First-principles data

Crystal  Space group  Functional  Remark  Highest-frequency Γ mode without LO–TO splitting [cm-1]
NaCaBN2  I-4m2  N12  without LO-TO splitting  1715
LiLa₂AuO₂Se₂  P4̄m2  MACE-MPA-0 (machine-learned potential)  without LO-TO splitting  432